First-principles data

C3 Ga1 N1 Si3 [Pm] by AFQMC → E_coh 6.033 eV atom⁻¹
Bi1 K1 S1 Te1 [R3m] by AFQMC → E_coh 3.015 eV atom⁻¹
Al5 As2 N2 P1 [Cm] by AFQMC → E_coh 4.489 eV atom⁻¹
ordered Al₂Sn₀.₅Si₀.₅S [I-4] by AFQMC → E_coh 3.975 eV atom⁻¹